DFT results

With r2SCAN+rVV10 on rev-vdW-DF2 geometries, we obtain for an ordered monolayer of the alkyne C6H10 (R-C≡CH → RCC* + ½ H2, R = butyl) on unmodified platinum (111) (coverage 4.28 molecules nm⁻², 2 per surface cell) (remark: this kind of calculation missed its lab check; such changes were mostly too negative; includes a rearrangement of the surface) a work function shift relative to the uncoated surface of -2.22 eV. With optB88-vdW on rev-vdW-DF2 geometries, we obtain for an ordered monolayer of the sulfonic acid C8H18O3S (R-SO3H → RSO3* + H*, R = octyl, H* on a surface anion) on adsorbate-free GaN(10-10) (coverage 4.06 molecules nm⁻², 2 per surface cell) (remark: this kind of calculation missed its lab check; such changes were mostly too negative) a work function shift ΔΦ on coating (vacuum-level step, excluding band bending) of -0.46 eV. With BEEF-vdW on rev-vdW-DF2 geometries, we obtain for an ordered monolayer of the alkyne C12H5F17 (R-C≡CH → RCC* + ½ H2, R = 1H,1H,2H,2H-perfluorodecyl) on adsorbate-free RuAl(110) (coverage 2.66 molecules nm⁻², 1 per surface cell) (remark: this kind of calculation missed its lab check; r2SCAN+rVV10's magnetism here may be an artefact; such changes were mostly too negative) a work function shift relative to the uncoated surface of 0.72 eV. With r2SCAN+rVV10 on rev-vdW-DF2 geometries, we obtain for an ordered monolayer of the amine C10H6F17N (R-NH2 → RNH2*, R = 1H,1H,2H,2H-perfluorodecyl) on bare wurtzite ZnO(10-10) (coverage 2.39 molecules nm⁻², 2 per surface cell) (remark: this kind of calculation missed its lab check; such changes were mostly too negative) a work function shift ΔΦ on coating (vacuum-level step, excluding band bending) of -1.15 eV.